Simulation summary

bare Si0.5Ge0.5(100), with buckled dimers (p(2×2)), Ga atom (in C4H10Ga; bonded to 2 C, and to Ge of the surface) of reacted GaEt3 (split into C4H10Ga (on Ge) and C2H5 (on Si)), coverage 0.82 per nm² by HSE06 ΔSCF on r²SCAN+rVV10 geometries (remark: not checked against measurements; one random arrangement of the alloy; other products may be lower) -> ΔEB Ga 2p3/2 relative to GaEt3 in the gas phase, Ga with 3 C neighbours -0.84 eV
bare β-Ga2O3(010), surface Ga atom (bonded to 3 O, and to I of the adsorbate; 0.2 Å above the adsorbate-free surface's top heavy atom) beside reacted SiH2I2 (split into SiH2 (on O) and 2 × I (on Ga)), coverage 0.73 per nm² by PBEsol ΔSCF on r²SCAN+rVV10 geometries (remark: its lab check passed, but had no case like this; the surface is metastable, as it has a lower form; other products may be lower) -> Ga 2p3/2 CLS relative to the substrate component -0.21 eV
hydroxylated monoclinic HfO2(-111), with 2.3 terminal OH and 2.3 bridging OH per nm², Ga atom (in C4H12GaN2; bonded to 2 N, and to 2 O of the surface) of the adsorbed product of the step O-H* + Ga(NMe2)3 → O-Ga(NMe2)2* + HNMe2, coverage 0.76 per nm² by PBEsol ΔSCF on r²SCAN+rVV10 geometries (remark: not checked against measurements; the product may have lower forms) -> core-level Ga 2p3/2 binding-energy shift (relative to Ga bonded to 3 N in gaseous Ga(NMe2)3) -0.39 eV
am-InGaZnO4 with a surface OH concentration of 6.9 per nm², Ga atom (in C2H7GaNO; bonded to O and N, and to 2 O of the surface) of the adsorbed product of the step O-Ga(NMe2)2* + H2O → O-Ga(NMe2)(OH)* + HNMe2 (earlier: Ga(NMe2)3 monomer binds at O-H and loses NMe2 as HNMe2), θ = 0.86 nm⁻² by PBEsol ΔSCF on r²SCAN+rVV10 geometries (remark: not checked against measurements; one small patch, and a learned potential made the glass; the surface is metastable, as it has a lower form; the product may have lower forms) -> core-level Ga 2p3/2 binding-energy shift (relative to Ga bonded to 3 N in gaseous Ga(NMe2)3) -0.28 eV
bare Ta(110) surface, Ga atom (in C2H5Ga; bonded to C, and to 3 Ta of the surface) of reacted GaEt3 (split into C2H5Ga (on Ta), C2H5 (on Ta), C2H4 (on Ta) and H (on Ta)), θ = 0.81 nm⁻² by r²SCAN ΔSCF on r²SCAN+rVV10 geometries (remark: not checked against measurements; other products may be lower) -> ΔBE(Ga 2p3/2) + Φ(adsorbate-free surface), relative to Ga coordinated to 3 C in gaseous GaEt3 -1.99 eV, initial-state part of the Ga 2p3/2 shift (relative to Ga bonded to 3 C in gaseous GaEt3, after adding the adsorbate-free surface's work function) 1.40 eV, final-state (screening) part of the Ga 2p3/2 shift (relative to Ga bonded to 3 C in gaseous GaEt3, after adding the adsorbate-free surface's work function) -3.39 eV
(101) surface of α-cristobalite SiO2 with a single-silanol density of 4.9 nm⁻², Ga atom (in C2H6GaN; bonded to N, and to 2 O of the surface) of the adsorbed product of the step O-Ga(NMe2)2* + H → O-Ga(NMe2)* + HNMe2 (earlier: Ga(NMe2)3 monomer binds at O-H and loses NMe2 as HNMe2), θ = 0.61 nm⁻² by HSE06 ΔSCF on r²SCAN+rVV10 geometries (remark: not checked against measurements; the product may have lower forms; about the mean of a spin-split line) -> core-level Ga 2p3/2 binding-energy shift (relative to Ga bonded to 3 N in gaseous Ga(NMe2)3) 0.81 eV
clean In0.5Ga0.5As(110), surface Ga atom (bonded to 3 As, and to S of the adsorbate; 0.6 Å below the adsorbate-free surface's top heavy atom) beside intact adsorbed H2S, θ = 0.69 nm⁻² by PBEsol ΔSCF on r²SCAN+rVV10 geometries (remark: its lab check passed, but had no case like this; the alloy is an ordered stand-in) -> Ga 2p3/2 CLS relative to the substrate component 0.09 eV
hydroxyl-covered wurtzite-type ZnO(0001) bearing 5.6 bridge-bonded OH groups per square nanometer, Ga atom (in C4H12GaN2; bonded to 2 N, and to 2 O of the surface) of the adsorbed product of the step O-H* + Ga(NMe2)3 → O-Ga(NMe2)2* + HNMe2, θ = 0.92 nm⁻² by PBEsol ΔSCF on r²SCAN+rVV10 geometries (remark: not checked against measurements; the slab has an unscreened polarization field; the product may have lower forms) -> core-level Ga 2p3/2 binding-energy shift (relative to Ga bonded to 3 N in gaseous Ga(NMe2)3) -2.90 eV
clean GaN(10-10), surface Ga atom (bonded to H and 3 N; 0.1 Å above the adsorbate-free surface's top heavy atom; one of 2 alike) beside reacted trisilylamine (split into H7NSi3 (on N) and 2 × H (on Ga)), θ = 1.01 nm⁻² by HSE06 ΔSCF on r²SCAN+rVV10 geometries (remark: its lab check passed, but had no case like this; other products may be lower) -> Ga 2p3/2 CLS relative to the substrate component 0.35 eV